amorphous InGaZnO4 (cooled at 270 K/ps), Ga atom (bonded to 4 O; 3.44 Å from the defect) at interstitial H (charge -1; as H on metal; nearest metals Ga at 1.6 Å, Zn at 3.0 Å, In at 3.0 Å, Zn at 3.1 Å and Ga at 3.2 Å)
functional: HSE06 on r2SCAN geometries
remark: such values missed their lab check; a learned potential made the glass; usually not the lowest form at this charge; includes a lasting rearrangement of the glass
quadrupole coupling C_Q of ⁷¹Ga: 18.4 MHz